Within LDA, Ge6 Ru7 Sc4 (Im-3m) is found to have a bulk modulus K of 192 GPa.
Within r²SCAN+rVV10, As2 Cu3 K3 (R-3m) is found to have a ρ of 3.99 g/cm³, a decomposition energy (negative if stable) of -6 meV/atom and a cohesion energy of 3.04 eV per atom.
Within r2SCAN, YHf3N4 (P63/mmc) is found to have a bulk modulus K of 242 GPa.
MoSi2-type Ti2Zn was studied in derived from VASP (r²SCAN) and from the RPA on formation and cohesion (on r²SCAN's orbitals), where its RPA correction to the DFT formation energy equals 0.013 eV per atom.
Within r2SCAN, Te5 V1 (Cmcm) is found to have a highest magnetic moment on any atom of 1.65 μ_B, a J_s of 0.00 T, a magnitude of the spin polarisation P at the Fermi energy of 0.00 % and a FM stabilisation energy against the most favourable competing order of -11 meV per magnetic atom.
Within r2SCAN, N5 Ti6 (C2/m) is found to have a r2SCAN logarithmically averaged phonon energy ħω_log of 39.5 meV, a λ_L (clean limit, r2SCAN) of 71 nm, a clean-limit coherence length (r2SCAN) of 92 nm, a Fermi-surface variation of the superconducting energy gap Δ calculated with r2SCAN of 54 % and a λ_ep⟨(ħω)²⟩ with the r²SCAN functional of 1127 meV².
the Al12 Fe7(101) surface (P-1) was studied in PBEsol, where its γ_surf equals 2.03 J/m².
the Ho2 Ni1 Si1(001) surface (Amm2) (spin polarisation off) was studied in r2SCAN, where its γ_surf equals 0.90 J/m².